| formula | symmetry | case | theory | remark | result |
|---|---|---|---|---|---|
| Pb3GeSn2 | No. 156 | - | LDA | - | density of electronic states g(E) within roughly 0.2 eV on either side of the Fermi level 0.142 states/eV per atom; shear modulus (VRH average) 20.51 GPa; polycrystalline Young's modulus (Hill) 52.76 GPa; C11 71.44 GPa; C12 27.43 GPa; C13 24.29 GPa |
| CdAg | No. 129 | constrained to the AuAg lattice | HSE06 | doubtful: the k-mesh, or the interpolation on it, may be too coarse | density of electronic states g(E) within roughly 0.2 eV on either side of the Fermi level 0.250 states/eV per atom; average Fermi velocity 12.27 10⁵ m/s |
| Sc4PSb3 | Cmmm | - | r2SCAN | - | density of electronic states g(E) within roughly 0.2 eV on either side of the Fermi level 0.142 states/eV per atom; shear modulus (VRH average) 45.09 GPa; polycrystalline Young's modulus (Hill) 113.1 GPa; Poisson's ratio from the Hill-averaged bulk and shear moduli 0.254; speed of sound (longitudinal, polycrystalline) 5.213 km/s; aggregate shear-wave velocity VS 2.994 km/s |
| LaCuSn3 | No. 107 | - | vdW-DF-cx | - | density of electronic states g(E) within roughly 0.2 eV on either side of the Fermi level 0.474 states/eV per atom |